Within PET-OMat-S (machine-learned potential), monoclinic Au2AgPd4 (#5) (C2 order) is found to have an energy of formation of -0.08 eV/atom.